{"formula": "MoS2 monolayer", "case": "one impact of a neutral 25 eV Cl atom, normal incidence, impact parameters 1.44 Å and 1.89 Å to two topmost S atoms, T = 0 K", "xc": "r2SCAN molecular dynamics", "remark": "not checked against measurements; a longer run might end differently; one trajectory, not a mean", "relaxed retained-Cl depth below the host's top atom, negative above it [Å]": -2.4, "number of original slab bonds still broken between the remaining atoms after relaxation": 0.00}